Calculated properties

Task: estimate the LDA (VWN) result for PtNiCoCr (space group Pmmm, #47) (remark: doubtful).
Answer: total magnetic moment per atom 0.3 μB per atom

Q: What does DD-RSH-CAM give for Sc substituting for Lu in monoclinic fergusonite lutetium niobate (1-in-4 replacement)?
A: The calculated width of the largest electronic gap close to E_F is 6.272 eV and the calculated electronic gap between occupied and empty levels is 6.272 eV.

Q: What does HISS give for the (100) surface of CdZn2SSe2 (space group I-4m2) (6.0 Å film)?
A: The calculated band-gap energy is 3.0 eV.

Task: estimate the PET-MAD-S 1.6+D3(BJ) (machine-learned potential) result for a neutral Te self-interstitial in Ga8Te3SeS4 (space group P1, #1) (32-atom supercell, referenced to the pure elements).
Answer: E_f 2.1 eV

Task: estimate the HSE06 result for the (001) facet of Hf2O (space group Pnnm, #58) (d_slab = 7.9 Å).
Answer: work function φ 3.3 eV

Task: estimate the HISS result for the (010) facet of CuBaSbSe3 (space group P21/m, #11) (d_slab = 6.2 Å) (remark: doubtful: it includes the strain energy of another functional's geometry).
Answer: surface energy per unit area 0.4 J m-2

Task: estimate the WC result for Hg substituting for Cd in CdMgSi2P4 (space group I-4, #82) (1-in-4 replacement) (remark: doubtful: it includes the strain energy of another functional's geometry).
Answer: substitution energy E_sub -0.1 eV

Q: What does EAM (force field) give for AlAu3Pd4 (space group I4/mmm, #139) (remark: doubtful: it relaxed to a cell whose proportions differ from the given one's by over 8%)?
A: The elastic stiffness coefficient c44 is 53.21 GPa, the Hill-averaged Poisson ratio is 0.391, the polycrystalline longitudinal sound velocity is 3.923 km/s, the speed of sound (shear waves, polycrystal) is 1.659 km/s and the Θ_D (elastic) is 222.5 K.